Calculated properties

Within r²SCAN+rVV10, Ba6Si2OS [R-3] is found to have a shear modulus of 8 GPa and a Young's modulus E of 23 GPa.